Calculations on ScHfMo4 (space group F-43m) (at 10 GPa) with LDA yield a density of states within about 0.2 eV of the Fermi level of 0.687 states/eV per atom. Calculations on cubic PbTaO3 (space group Pm-3m) with HSE06 yield a density of states within about 0.2 eV of the Fermi level of 0.390 states/eV per atom.